DFT results

Compound	System	Theory	Remark	Result
gaseous AlH2Br	name: bromodihydridoaluminium	CCSD(T)//ωB97X-D3(BJ)	not checked against measurements	vertical electron affinity (VEA) 0.16 eV; electron affinity (adiabatic) 0.72 eV; negative-ion vertical detachment energy 1.60 eV
gaseous SiOClBr	name: bromochlorooxosilicon	PBE0-D3(BJ)//ωB97X-D3(BJ)	not checked against measurements	vertical electron affinity (VEA) 0.57 eV; electron affinity (adiabatic) 2.00 eV; negative-ion vertical detachment energy 3.21 eV
gaseous RuI	name: ruthenium monoiodide	r2SCAN-D4//ωB97X-D3(BJ)	not checked against measurements; probably a little low, as the bonds to iodine come out too short	vertical electron affinity (VEA) 1.53 eV
gaseous RuO2F2	name: difluorodioxoruthenium	B2GP-PLYP-D3(BJ)//ωB97X-D3(BJ)	not checked against measurements	vertical electron affinity (VEA) 2.34 eV; electron affinity (adiabatic) 3.02 eV; negative-ion vertical detachment energy 2.96 eV
gaseous VCp	name: (cyclopentadienyl)vanadium	CCSD(T)//ωB97X-D3(BJ)	not checked against measurements	vertical electron affinity (VEA) 0.40 eV
gaseous SbClBr2	name: dibromochloroantimony	B2GP-PLYP-D3(BJ)//ωB97X-D3(BJ)	not checked against measurements; an electronic state is unsure	vertical electron affinity (VEA) 0.55 eV
gaseous PbI3	name: lead triiodide	CCSD(T)//ωB97X-D3(BJ)	not checked against measurements; probably a little low, as the bonds to iodine come out too short	vertical electron affinity (VEA) 3.70 eV; negative-ion vertical detachment energy 4.32 eV
gaseous FeOBr2	name: dibromooxoiron	CCSD(T)//ωB97X-D3(BJ)	not checked against measurements; spin-contaminated	vertical electron affinity (VEA) 3.52 eV